According to r²SCAN+rVV10, germanium(110)/cadmium diphosphide (100) has a work of separation W_sep of 1.15 J m-2, a shortest film–substrate distance of 2.42 Å and an interface dipole Δ of 0.818 eV.
At the r²SCAN+rVV10 with HSE06 band edges level, the tungsten mononitride (10-10)/silicon(100) interface (remark: this method failed a lab check: a barrier's change between two metals on one substrate) shows an Ec − EF at the interface of 0.516 eV and an EF − Ev at the interface of 0.600 eV.
At the r²SCAN+rVV10 level, ruthenium(0001) on niobium pentoxide (111) (B-type pentoxide type) shows an equilibrium interface separation deq of 1.89 Å.
According to r²SCAN+rVV10 with HSE06 band edges, the Ca3SnO(110)/gallium antimonide (110) heterojunction has a band offset VBM(film) − VBM(substrate) of 0.358 eV and a band offset CBM(film) − CBM(substrate) of -0.0156 eV.
According to r²SCAN with HSE06 band edges, VZn on amorphous SiO2 (remark: a learned potential made the glass; doubtful) has an EF − Ev at the interface of 5.30 eV.
According to r²SCAN+rVV10 with HSE06 band edges, the InGaSb2(100) [zincblende (110)]/BaSiN2(010) heterojunction has a band offset VBM(film) − VBM(substrate) of -0.119 eV and a band offset CBM(film) − CBM(substrate) of -4.14 eV.
According to r²SCAN+rVV10, monolayer WSSe (Se side down) on AuIn2(111) has a rigid work of separation of 0.410 J m-2, an interfacial separation d_int of 2.97 Å, a work function Φ of the contact of 4.21 eV and a shift of the vacuum level caused by the 2D overlayer of 0.644 eV.
According to r²SCAN, alumina covered by Zr3Sc (remark: a learned potential made the glass; this method failed a lab check: effective work function on HfO₂) has an effective work function of the metal on the dielectric of 3.45 eV.
According to r²SCAN+rVV10 with HSE06 band edges, the copper gallium diselenide (101)/copper indium diselenide (101) heterojunction has a band offset VBM(film) − VBM(substrate) of -0.0250 eV and a band offset CBM(film) − CBM(substrate) of 0.597 eV.
According to r²SCAN+rVV10, strontium indate (001)/gallium selenide (0001) [P63/mmc], lattice match 2 has a work of separation W_sep of 0.442 J m-2, a shortest film–substrate distance of 3.01 Å and an interface dipole Δ of 0.0707 eV.
At the r²SCAN+rVV10 level, P-3m1 HfS2(0001) on P63/mmc WSe2(0001) shows a work of separation W_sep of 0.271 J m-2, a shortest film–substrate distance of 3.53 Å and an interface dipole Δ of 0.0642 eV.
According to r²SCAN+rVV10 with HSE06 band edges, the perovskite calcium stannate (010)/strontium titanate (100) heterojunction has a band offset VBM(film) − VBM(substrate) of -0.656 eV and a band offset CBM(film) − CBM(substrate) of 0.216 eV.